CC(C)O adsorbed on Ir(100) by optB88-vdW//rev-vdW-DF2 (remark: the same calculation in rev-vdW-DF2 missed its lab check) -> formation energy (gas-phase references: CH<sub>4</sub>, H<sub>2</sub>O, H<sub>2</sub>) 4.50 eV